Relaxed structures from a DFT study of a Si vacancy near the interface of SiO2 on Si(111)

They can include metastable forms and reference structures, such as a clean host or a free molecule. Learned potentials proposed many of the starting structures, and made any amorphous part.

A periodic cell (H6O85Si181, charge -3, net moment 1 μB), relaxed in HSE06:
272
Lattice="11.5491 0 0 0 13.3358 0 -0.2515 0.7446 30.4363" pbc="T T T"
Si 9.562 3.594 0.591
Si 7.63 0.205 0.692
Si 11.452 0.279 0.726
Si 5.617 10.331 0.723
Si 9.597 10.258 0.701
Si 3.79 0.386 0.826
Si 1.977 3.445 0.794
Si 0.042 6.891 0.76
Si 3.779 6.916 0.78
Si 1.863 10.275 0.763
Si 5.728 3.562 0.907
Si 7.633 6.846 0.886
Si 7.602 9.163 1.388
Si 7.706 2.434 1.516
Si 11.479 2.501 1.481
Si 1.911 5.714 1.525
Si 9.626 5.784 1.51
Si 11.499 9.128 1.517
Si 1.857 12.519 1.486
Si 5.688 12.521 1.541
Si 9.552 12.467 1.504
Si 5.688 5.794 1.63
Si 3.766 9.144 1.554
Si 3.842 2.49 1.811
Si 7.628 9.16 3.792
Si 7.792 2.384 3.929
Si 11.468 2.448 3.862
Si 1.887 5.76 3.891
Si 9.61 5.776 3.873
Si 3.787 9.147 3.901
Si 11.485 9.143 3.869
Si 1.832 12.506 3.862
Si 5.707 12.493 3.899
Si 9.567 12.512 3.859
Si 5.727 5.786 3.965
Si 3.825 2.452 4.105
Si 1.855 8.01 4.632
Si 9.546 8.023 4.609
Si 7.645 11.37 4.637
Si 1.836 1.371 4.73
Si 5.803 1.359 4.731
Si 7.688 4.641 4.653
Si -0.039 4.659 4.681
Si 5.727 8.039 4.655
Si 3.758 11.389 4.655
Si 11.457 11.366 4.652
Si 3.802 4.699 4.751
Si 9.691 1.29 4.911
Si 7.774 4.582 7.014
Si 11.49 4.684 7.035
Si 5.725 8.04 7.01
Si 9.539 8.042 6.983
Si 1.826 8.103 6.984
Si 3.718 11.415 7.017
Si 7.606 11.399 7.005
Si 11.323 11.653 6.994
Si 1.56 1.308 7.082
Si 5.819 1.296 7.074
Si 3.807 4.705 7.076
Si 10.504 0.799 7.404
Si 3.7 0.335 7.735
Si 7.913 0.29 7.727
Si 9.697 3.312 7.732
Si 5.773 3.563 7.744
Si 11.476 6.932 7.741
Si 9.543 10.28 7.728
Si 1.701 10.381 7.703
Si 1.868 3.554 7.754
Si 7.647 6.858 7.757
Si 3.764 6.961 7.758
Si 5.67 10.286 7.753
Si 11.308 0.325 9.858
Si 3.713 0.274 10.101
Si 1.823 3.593 10.103
Si 5.731 3.593 10.089
Si 9.563 3.614 10.061
Si 7.616 6.944 10.121
Si -0.079 6.954 10.102
Si 3.761 6.955 10.103
Si 1.781 10.305 10.059
Si 5.676 10.293 10.109
Si 9.529 10.306 10.1
Si 7.608 13.569 10.065
Si 7.657 2.46 10.846
Si 3.72 9.194 10.832
Si 1.694 12.55 10.762
Si 3.779 2.522 10.852
Si 11.434 2.461 10.858
Si 1.845 5.819 10.879
Si 5.677 5.814 10.878
Si 9.549 5.83 10.862
Si 7.613 9.183 10.88
Si 11.431 9.168 10.908
Si 5.664 12.519 10.885
Si 9.52 12.525 10.926
Si 1.777 12.473 13.129
Si -0.095 2.495 13.194
Si 3.8 2.548 13.2
Si 7.651 2.468 13.195
Si 1.857 5.827 13.241
Si 5.671 5.808 13.239
Si 9.568 5.846 13.21
Si 3.73 9.177 13.174
Si 7.615 9.181 13.244
Si 11.426 9.152 13.288
Si 5.671 12.499 13.254
Si 9.477 12.495 13.294
Si 1.866 1.379 13.812
Si 7.647 4.702 13.905
Si 5.666 8.061 13.909
Si 5.702 1.414 13.991
Si -0.071 4.708 13.998
Si 1.841 8.047 14.016
Si 3.716 11.387 13.964
Si 11.405 11.393 14.033
Si 9.559 1.394 14.082
Si 3.75 4.736 14.146
Si 9.489 8.029 14.105
Si 7.558 11.371 14.145
Si 1.916 1.353 16.095
Si 7.676 4.671 16.222
Si 5.668 8.054 16.228
Si 5.703 1.422 16.337
Si -0.034 4.72 16.347
Si 3.711 11.354 16.318
Si 1.863 8.049 16.373
Si 11.357 11.375 16.394
Si 9.591 1.416 16.474
Si 9.451 7.968 16.504
Si 3.756 4.745 16.592
Si 7.518 11.341 16.565
Si 0.056 13.633 17.04
Si 3.785 13.589 17
Si 1.803 3.458 17.128
Si 5.782 3.654 17.132
Si 7.425 6.804 17.128
Si -0.062 6.94 17.142
Si 1.746 10.285 17.067
Si 7.597 13.648 17.142
Si 9.6 3.685 17.209
Si 5.529 10.168 17.239
Si 3.833 7.061 17.278
Si 9.463 10.189 17.284
H 3.739 13.608 18.48
O 0.531 0.464 18.631
O 1.527 2.999 18.719
O 6.891 6.485 18.692
O 1.643 10.307 18.709
O 7.433 0.513 18.78
O 6.108 3.893 18.751
O 9.715 3.912 18.859
O 4.122 7.452 18.892
O 5.225 9.862 18.866
O 9.517 10.006 18.946
Si 1.198 1.635 19.521
Si 0.157 6.83 19.464
Si 6.545 5.189 19.622
Si 4.53 8.736 19.825
H 1.202 5.854 19.852
O 10.257 6.271 20.038
O 0.598 8.285 20.102
Si 1.61 9.56 20.124
Si 9.508 4.827 20.183
O 7.958 11.698 20.166
Si 8.026 13.304 20.153
O 2.538 1.097 20.257
O 9.544 13.798 20.345
O 7.917 4.926 20.438
Si 8.891 10.399 20.374
O 3.136 9.196 20.511
O 0.143 1.9 20.717
O 5.311 5.386 20.674
O 7.984 9.247 21.047
O 5.525 8.505 21.116
O 1.113 10.645 21.208
O 7.205 0.546 21.386
Si 10.65 0.892 21.426
O 10.052 10.708 21.438
O 10.102 4.151 21.511
O 4.756 1.399 21.553
Si 3.159 1.467 21.687
O -0.157 12.892 21.938
Si 6.708 9.152 22.036
Si -0.116 11.28 22.012
O 2.707 2.962 22.128
Si 5.194 5.508 22.279
Si 6.031 0.894 22.389
O 10.035 1.776 22.645
O 1.405 6.84 22.606
O 6.31 10.607 22.622
O 6.642 6.076 22.688
O 3.952 6.441 22.778
O 2.643 13.78 22.841
Si 10.42 3.348 22.855
H 0.636 7.273 22.975
O 5.116 4.101 23.071
O 0.413 3.464 23.227
O 5.606 12.968 23.267
O 6.579 2.004 23.408
O 7.111 8.385 23.429
Si 1.974 3.394 23.511
O 0.029 10.826 23.544
Si 2.562 6.346 23.626
Si 6.053 11.566 23.889
Si 7.032 6.882 24.015
O 9.677 4 24.116
O 2.445 4.807 24.064
Si 5.978 3.282 24.162
Si 2.265 0.706 24.401
O 2.32 2.297 24.643
O 8.431 6.316 24.631
O 0.755 13.582 24.671
O 7.216 4.062 24.809
O 4.821 11.069 24.797
O 7.338 11.756 24.867
H 9.865 13.108 24.908
O 2.376 7.137 25.034
Si 0.731 10.579 24.965
O 2.307 10.89 24.962
Si 8.644 4.75 25.076
O 5.814 6.629 25.069
O 0.607 9.017 25.298
O 3.312 13.258 25.346
O 5.002 2.877 25.376
Si 3.555 11.675 25.596
Si 11.121 13.063 25.652
O 0.009 11.54 26.041
Si 1.473 7.927 26.119
Si 7.541 11.968 26.47
O 9.103 4.64 26.616
Si 5.742 6.274 26.658
O 8.941 11.288 26.91
O 7.514 13.528 26.865
Si 5.086 3.258 26.95
O 5.799 4.711 27.037
O 0.334 7.128 26.965
O 11.004 13.965 26.965
O 7.051 7.018 27.183
O 2.467 8.57 27.218
O 3.775 11.464 27.182
O 4.369 6.807 27.276
O 6.358 11.238 27.253
O 3.642 3.321 27.628
O 5.925 2.121 27.706
O 8.488 2.404 27.766
O 10.936 3.143 27.8
O 10.63 9.362 27.796
O 1.585 1.795 27.945
Si 9.423 3.697 27.909
Si 7.309 1.351 27.98
O 4.878 9.233 28.015
Si 5.02 10.835 28.024
Si -0.009 1.663 28.076
O 9.474 7.043 28.106
Si 10.911 7.78 28.103
Si 3.765 8.075 28.057
Si 9.313 10.262 28.11
O 8.073 9.227 28.237
Si 7.979 7.62 28.326
Si 2.706 2.639 28.75
O 9.211 4.397 29.348
O 7.322 0.77 29.471
O 11.106 1.079 29.505
O 0.021 7.607 29.548
O 9.471 11.083 29.475
O 5.091 11.34 29.535
O 3.523 1.569 29.649
O 2.013 3.822 29.62
O 3.417 7.674 29.558
O 7.289 7.232 29.705
H 1.634 10.978 29.705
H 5.361 4.303 29.854

A periodic cell (H6O85Si181, charge -3, net moment 1 μB), relaxed in HSE06:
272
Lattice="11.5491 0 0 0 13.3358 0 -0.2515 0.7446 30.4363" pbc="T T T"
Si 9.549 3.613 0.603
Si 7.62 0.213 0.717
Si 5.602 10.347 0.724
Si 9.588 10.271 0.728
Si 11.446 0.289 0.761
Si 1.951 3.453 0.82
Si 0.027 6.922 0.779
Si 3.754 6.935 0.767
Si 1.841 10.301 0.796
Si 3.774 0.397 0.868
Si 5.668 3.576 0.928
Si 7.617 6.86 0.884
Si 7.586 9.177 1.394
Si 7.665 2.462 1.488
Si 11.455 2.503 1.528
Si 1.892 5.728 1.525
Si 9.612 5.806 1.513
Si 1.842 12.536 1.544
Si 5.659 5.819 1.616
Si 3.749 9.16 1.555
Si 11.486 9.155 1.57
Si 5.676 12.53 1.561
Si 9.55 12.481 1.555
Si 3.794 2.494 1.865
Si 7.62 9.171 3.798
Si 7.691 2.452 3.887
Si 11.464 2.469 3.919
Si 1.869 5.779 3.888
Si 5.685 5.824 3.944
Si 9.594 5.805 3.872
Si 3.773 9.163 3.903
Si 11.476 9.193 3.931
Si 1.822 12.513 3.924
Si 5.695 12.501 3.915
Si 9.574 12.499 3.925
Si 3.747 2.459 4.162
Si 7.644 4.7 4.628
Si 1.846 8.021 4.644
Si 9.54 8.045 4.627
Si 5.746 1.375 4.719
Si 11.49 4.69 4.692
Si 5.711 8.064 4.663
Si 3.757 11.393 4.687
Si 7.632 11.376 4.657
Si 9.585 1.354 4.813
Si 3.778 4.72 4.758
Si 11.474 11.408 4.805
Si 1.777 1.342 4.867
Si -0.059 4.69 7.039
Si 7.652 4.708 6.981
Si 1.858 8.042 6.992
Si 5.718 8.074 7.017
Si 9.55 8.057 6.995
Si 3.757 11.394 7.045
Si 7.659 11.38 7.018
Si 5.75 1.347 7.051
Si 3.785 4.72 7.077
Si 9.752 1.274 7.221
Si 11.478 11.581 7.205
Si 1.688 1.284 7.269
Si 3.773 0.299 7.805
Si 7.689 0.272 7.8
Si 1.869 3.574 7.806
Si 5.734 3.592 7.764
Si 9.546 3.565 7.761
Si 7.631 6.931 7.777
Si 11.479 6.929 7.763
Si 3.788 6.951 7.785
Si 1.802 10.261 7.761
Si 5.709 10.297 7.788
Si 9.597 10.275 7.786
Si -0.026 0.29 8.865
Si 1.818 3.6 10.139
Si 5.738 3.574 10.106
Si 9.596 3.598 10.1
Si -0.062 6.949 10.122
Si 3.789 6.943 10.127
Si 7.625 6.936 10.139
Si 1.841 10.284 10.105
Si 5.71 10.284 10.144
Si 9.546 10.318 10.142
Si 7.686 13.533 10.14
Si 3.753 13.565 10.158
Si -0.078 2.274 10.617
Si 1.64 12.577 10.617
Si 7.672 2.448 10.844
Si 3.783 2.5 10.844
Si 9.751 12.591 10.75
Si 1.866 5.821 10.891
Si 5.697 5.792 10.889
Si 9.563 5.821 10.87
Si -0.091 9.165 10.909
Si 3.763 9.169 10.861
Si 7.645 9.17 10.899
Si 5.718 12.508 10.915
Si -0.092 2.428 13.008
Si 1.775 12.461 13.012
Si 9.509 12.484 13.148
Si 7.668 2.449 13.19
Si 3.807 2.526 13.189
Si 1.862 5.809 13.244
Si 5.686 5.79 13.246
Si 9.581 5.829 13.213
Si 3.756 9.154 13.193
Si -0.104 9.142 13.286
Si 7.635 9.168 13.255
Si 5.693 12.475 13.267
Si 1.856 1.353 13.742
Si -0.065 4.632 13.922
Si 7.661 4.681 13.904
Si 5.69 8.042 13.917
Si 3.706 11.382 13.924
Si 5.713 1.397 13.977
Si 9.593 1.356 14.01
Si 1.854 8.03 14.016
Si 11.414 11.398 13.977
Si 3.759 4.715 14.134
Si 9.51 8.015 14.107
Si 7.609 11.373 14.111
Si 1.908 1.333 16.032
Si 7.683 4.652 16.222
Si 5.682 8.036 16.232
Si 5.709 1.403 16.322
Si -0.032 4.676 16.286
Si 3.71 11.338 16.285
Si 11.361 11.363 16.346
Si 9.606 1.391 16.415
Si 1.871 8.03 16.369
Si 9.464 7.951 16.507
Si 7.529 11.325 16.534
Si 3.761 4.724 16.575
Si 1.745 10.272 17.042
Si 0.064 13.613 17.006
Si 3.776 13.576 16.955
Si 1.807 3.431 17.084
Si 5.784 3.632 17.122
Si 7.436 6.784 17.133
Si -0.051 6.896 17.106
Si 7.612 13.629 17.108
Si 9.61 3.653 17.182
Si 5.535 10.158 17.219
Si 3.842 7.041 17.27
Si 9.471 10.185 17.267
H 3.702 13.612 18.435
O 0.54 13.781 18.6
O 7.461 0.505 18.749
O 1.536 2.975 18.679
O 6.096 3.872 18.745
O 6.895 6.46 18.697
O 1.632 10.304 18.686
O 9.73 3.877 18.837
O 5.225 9.851 18.849
O 4.135 7.428 18.886
O 9.517 10.035 18.936
Si 0.163 6.792 19.43
Si 1.204 1.618 19.488
Si 6.547 5.16 19.618
H 1.205 5.823 19.842
Si 4.533 8.724 19.807
O 10.262 6.238 20.012
O 0.601 8.255 20.055
Si 1.605 9.537 20.09
Si 8.027 13.309 20.136
O 2.54 1.091 20.244
Si 9.515 4.794 20.158
O 7.935 11.703 20.185
O 9.552 13.774 20.335
O 7.924 4.885 20.421
Si 8.883 10.41 20.364
O 3.132 9.181 20.482
O 0.147 1.889 20.685
O 5.32 5.352 20.685
O 7.984 9.244 21.03
O 5.523 8.501 21.108
O 1.101 10.605 21.19
O 7.205 0.595 21.352
Si 10.665 0.877 21.402
O 10.041 10.714 21.436
O 10.104 4.131 21.498
O 4.75 1.409 21.556
Si 3.151 1.471 21.674
O -0.129 12.882 21.913
Si 6.714 9.137 22.024
Si -0.113 11.269 21.991
O 2.698 2.967 22.112
Si 5.2 5.483 22.288
Si 6.034 0.9 22.373
O 10.048 1.753 22.627
O 1.437 6.879 22.589
O 6.324 10.582 22.641
O 6.655 6.034 22.696
Si 10.416 3.327 22.842
O 3.971 6.434 22.788
O 2.634 13.788 22.835
H 0.663 7.314 22.944
O 5.104 4.088 23.105
O 0.406 3.453 23.226
O 5.624 12.953 23.229
O 6.566 1.989 23.427
O 7.13 8.355 23.406
Si 1.969 3.4 23.495
O 0.037 10.829 23.529
Si 2.569 6.357 23.619
Si 6.062 11.564 23.885
O 2.425 4.818 24.047
Si 7.046 6.86 24.008
O 9.663 3.966 24.108
Si 5.972 3.265 24.188
Si 2.264 0.719 24.395
O 2.331 2.31 24.633
O 8.441 6.293 24.635
O 0.754 13.603 24.686
O 7.214 4.043 24.837
O 4.825 11.085 24.798
O 7.336 11.772 24.879
H 9.861 13.143 24.936
O 2.374 7.136 25.035
Si 0.731 10.585 24.951
O 2.308 10.9 24.96
Si 8.648 4.727 25.077
O 5.829 6.627 25.071
O 0.607 9.024 25.29
O 3.313 13.27 25.339
O 5.008 2.866 25.418
Si 3.555 11.688 25.589
Si 11.125 13.072 25.664
O 0.002 11.541 26.027
Si 1.476 7.94 26.114
Si 7.532 11.988 26.48
O 9.119 4.624 26.619
Si 5.752 6.287 26.66
O 8.934 11.32 26.937
O 7.494 13.547 26.882
Si 5.09 3.27 26.985
O 0.342 7.157 26.985
O 11.02 13.945 27.001
O 5.796 4.728 27.059
O 7.061 7.036 27.184
O 2.477 8.594 27.201
O 3.771 11.478 27.179
O 4.381 6.832 27.276
O 6.355 11.25 27.264
O 3.646 3.332 27.671
O 5.933 2.149 27.764
O 8.499 2.403 27.805
O 10.948 3.133 27.815
O 10.627 9.394 27.805
Si 9.438 3.695 27.921
Si 7.31 1.358 28.011
O 1.595 1.788 27.973
O 4.874 9.254 28.042
Si 5.012 10.856 28.03
Si 0 1.655 28.102
O 9.481 7.067 28.116
Si 10.913 7.814 28.114
Si 3.763 8.094 28.053
Si 9.31 10.291 28.131
Si 7.983 7.64 28.33
O 8.075 9.249 28.259
Si 2.702 2.644 28.782
O 9.239 4.405 29.36
O 7.336 0.76 29.498
O 11.114 1.09 29.541
O 3.388 7.687 29.548
O 9.472 11.103 29.505
O 5.078 11.372 29.539
O 0.011 7.66 29.569
O 3.515 1.58 29.694
O 1.985 3.815 29.652
O 7.288 7.242 29.705
H 1.592 11.032 29.738
H 5.249 4.3 29.882

A periodic cell (H6O85Si181, charge -2), relaxed in HSE06:
272
Lattice="11.5491 0 0 0 13.3358 0 -0.2515 0.7446 30.4363" pbc="T T T"
Si 9.575 3.588 0.589
Si 7.639 0.2 0.691
Si 11.467 0.272 0.715
Si 5.627 10.327 0.71
Si 9.608 10.251 0.69
Si 3.803 0.381 0.816
Si 1.997 3.443 0.792
Si 0.051 6.883 0.751
Si 3.791 6.904 0.772
Si 1.876 10.265 0.753
Si 5.764 3.547 0.928
Si 7.642 6.838 0.878
Si 7.611 9.157 1.375
Si 7.74 2.416 1.548
Si 11.497 2.494 1.467
Si 1.921 5.71 1.521
Si 9.636 5.778 1.503
Si 3.779 9.134 1.541
Si 11.51 9.121 1.503
Si 1.871 12.51 1.472
Si 5.697 12.515 1.535
Si 9.564 12.46 1.487
Si 5.702 5.784 1.628
Si 3.864 2.483 1.804
Si 11.505 2.451 3.842
Si 7.635 9.153 3.778
Si 1.845 12.498 3.846
Si 9.574 12.484 3.836
Si 1.9 5.755 3.885
Si 9.621 5.77 3.864
Si 3.798 9.136 3.889
Si 11.492 9.125 3.854
Si 5.712 12.486 3.891
Si 7.82 2.369 3.966
Si 5.743 5.777 3.961
Si 3.853 2.454 4.094
Si 1.863 8.005 4.624
Si 5.738 8.03 4.649
Si 9.55 8.017 4.601
Si 3.764 11.378 4.643
Si 7.646 11.36 4.629
Si 11.466 11.351 4.621
Si 5.819 1.348 4.732
Si 1.865 1.369 4.703
Si 7.707 4.632 4.657
Si -0.028 4.658 4.675
Si 3.815 4.698 4.747
Si 9.76 1.25 4.894
Si 1.571 1.341 7.043
Si 7.793 4.548 7.013
Si -0.036 4.692 7.028
Si 5.733 8.019 7.003
Si 9.539 8.035 6.973
Si 1.811 8.123 6.973
Si 3.711 11.403 7.003
Si 7.586 11.381 6.997
Si 11.27 11.656 6.951
Si 5.816 1.312 7.071
Si 3.815 4.724 7.07
Si 10.495 0.8 7.395
Si 3.696 0.313 7.739
Si 11.474 6.939 7.744
Si 9.519 10.272 7.731
Si 1.681 10.411 7.703
Si 7.898 0.257 7.757
Si 9.751 3.308 7.772
Si 1.887 3.57 7.755
Si 5.777 3.571 7.754
Si 7.664 6.837 7.762
Si 3.756 6.981 7.758
Si 5.661 10.266 7.754
Si 11.24 0.363 9.871
Si 3.693 0.281 10.101
Si 1.82 3.6 10.105
Si 5.721 3.601 10.096
Si 9.553 3.626 10.088
Si 7.607 6.948 10.123
Si -0.084 6.96 10.102
Si 3.75 6.962 10.101
Si 1.76 10.313 10.054
Si 5.66 10.292 10.108
Si 9.515 10.306 10.102
Si 7.578 13.57 10.086
Si 1.662 12.564 10.731
Si 3.702 9.2 10.831
Si 3.771 2.528 10.858
Si 7.642 2.466 10.855
Si 11.427 2.486 10.88
Si 1.836 5.826 10.882
Si 5.666 5.823 10.881
Si 9.541 5.847 10.87
Si 7.598 9.188 10.882
Si 11.418 9.174 10.912
Si 5.634 12.515 10.892
Si 9.484 12.521 10.943
Si 1.744 12.492 13.111
Si -0.105 2.501 13.213
Si 7.638 2.474 13.203
Si 3.791 2.555 13.204
Si 1.848 5.832 13.244
Si 5.659 5.815 13.24
Si 9.557 5.851 13.215
Si 3.714 9.183 13.172
Si 7.603 9.185 13.245
Si 11.413 9.157 13.291
Si 5.652 12.505 13.257
Si 9.458 12.501 13.308
Si 1.857 1.388 13.817
Si 7.635 4.71 13.908
Si 5.651 8.068 13.906
Si 3.688 11.397 13.949
Si 5.689 1.418 13.996
Si -0.081 4.717 14.005
Si 1.828 8.053 14.019
Si 11.389 11.398 14.035
Si 9.545 1.401 14.092
Si 3.74 4.742 14.15
Si 9.476 8.035 14.108
Si 7.538 11.373 14.15
Si 1.908 1.357 16.099
Si 7.667 4.674 16.224
Si 5.657 8.057 16.225
Si 5.693 1.426 16.342
Si 3.691 11.362 16.306
Si -0.043 4.726 16.352
Si 1.851 8.053 16.374
Si 11.345 11.382 16.396
Si 9.582 1.421 16.482
Si 9.442 7.971 16.506
Si 3.746 4.749 16.594
Si 7.505 11.346 16.569
Si 0.048 13.639 17.043
Si 3.774 13.591 17
Si 1.794 3.463 17.129
Si 5.772 3.658 17.133
Si 7.414 6.807 17.127
Si -0.071 6.945 17.146
Si 1.734 10.29 17.067
Si 7.587 13.653 17.147
Si 9.591 3.691 17.213
Si 5.513 10.172 17.229
Si 3.823 7.066 17.277
Si 9.453 10.192 17.283
H 3.728 13.601 18.48
O 0.528 0.469 18.629
O 1.519 3.003 18.716
O 6.101 3.9 18.748
O 6.881 6.489 18.687
O 1.635 10.313 18.705
O 7.425 0.519 18.781
O 9.71 3.919 18.859
O 4.116 7.457 18.886
O 5.207 9.87 18.851
O 9.514 10.007 18.941
Si 1.194 1.639 19.524
Si 0.151 6.836 19.47
Si 6.538 5.194 19.623
Si 4.523 8.743 19.82
H 1.197 5.859 19.85
O 10.25 6.276 20.037
O 0.591 8.293 20.097
Si 1.604 9.568 20.124
Si 9.503 4.833 20.186
O 7.958 11.701 20.154
Si 8.024 13.307 20.154
O 2.538 1.104 20.251
O 9.541 13.804 20.34
O 7.911 4.931 20.433
Si 8.89 10.402 20.372
O 3.13 9.202 20.504
O 0.138 1.904 20.717
O 5.304 5.391 20.671
O 7.981 9.249 21.039
O 5.523 8.512 21.104
O 1.11 10.652 21.208
O 7.205 0.545 21.388
Si 10.644 0.897 21.426
O 10.051 10.71 21.433
O 4.757 1.401 21.547
O 10.095 4.157 21.513
Si 3.16 1.471 21.683
O -0.164 12.896 21.937
Si 6.706 9.155 22.03
Si -0.12 11.285 22.014
O 2.709 2.966 22.123
Si 5.191 5.511 22.278
Si 6.027 0.894 22.389
O 10.028 1.781 22.643
O 1.404 6.842 22.598
O 6.309 10.608 22.617
O 6.642 6.076 22.681
O 3.951 6.445 22.776
O 2.643 13.783 22.834
Si 10.42 3.352 22.856
H 0.629 7.263 22.968
O 5.116 4.103 23.069
O 0.415 3.463 23.218
O 5.598 12.967 23.264
O 6.575 2.002 23.408
O 7.111 8.386 23.42
Si 1.976 3.396 23.506
O 0.025 10.828 23.544
Si 2.559 6.348 23.62
Si 6.049 11.566 23.885
Si 7.035 6.883 24.007
O 9.685 4.004 24.122
O 2.443 4.81 24.061
Si 5.979 3.284 24.158
Si 2.265 0.708 24.395
O 2.323 2.299 24.638
O 8.431 6.317 24.63
O 0.753 13.587 24.664
O 7.22 4.061 24.804
O 4.819 11.067 24.796
O 7.335 11.756 24.864
H 9.861 13.111 24.91
O 2.372 7.139 25.029
Si 0.727 10.58 24.965
O 2.305 10.887 24.961
Si 8.645 4.753 25.075
O 5.817 6.63 25.063
O 0.6 9.02 25.304
O 3.308 13.257 25.342
O 5.005 2.884 25.377
Si 3.553 11.675 25.591
Si 11.122 13.067 25.646
O 0.009 11.546 26.041
Si 1.47 7.927 26.115
Si 7.538 11.959 26.466
O 9.098 4.639 26.62
Si 5.746 6.28 26.65
Si 5.097 3.267 26.947
O 8.939 11.279 26.906
O 7.507 13.516 26.874
O 5.811 4.719 27.039
O 0.332 7.122 26.959
O 11.009 13.974 26.958
O 7.049 7.036 27.177
O 2.461 8.564 27.222
O 6.36 11.219 27.248
O 3.775 11.464 27.179
O 4.371 6.809 27.267
O 3.655 3.331 27.632
O 5.936 2.131 27.707
O 8.504 2.39 27.762
O 10.943 3.151 27.809
O 10.633 9.356 27.799
O 1.593 1.802 27.942
Si 9.425 3.693 27.905
Si 7.314 1.35 27.976
O 4.867 9.232 28.037
Si 5.018 10.833 28.019
Si -0.002 1.668 28.068
O 9.474 7.038 28.11
Si 10.911 7.773 28.096
Si 3.761 8.069 28.054
Si 9.318 10.26 28.107
Si 7.98 7.619 28.325
O 8.079 9.227 28.264
Si 2.716 2.642 28.743
O 9.203 4.381 29.353
O 7.324 0.783 29.475
O 11.119 1.077 29.499
O 0.025 7.596 29.544
O 9.485 11.09 29.47
O 5.098 11.351 29.529
O 3.53 1.569 29.646
O 2.028 3.822 29.623
O 3.418 7.65 29.556
O 7.29 7.216 29.703
H 1.645 10.97 29.696
H 5.436 4.265 29.874
